Calculated properties

Calculations on (HI)(I2) (P21/c) with HSE06 yield a theoretical minimum direct band gap of 2.35 eV. With HSE06, we obtain for AgMg2AlTe4 (#121) a theoretical minimum direct band gap of 2.68 eV. Calculations on fluorcaphite (SrCa4(PO4)3F) with HSE06 yield a theoretical minimum direct band gap of 7.51 eV. With HSE06, we obtain for KLi2(OH)3 (#11) a theoretical minimum direct band gap of 6.62 eV.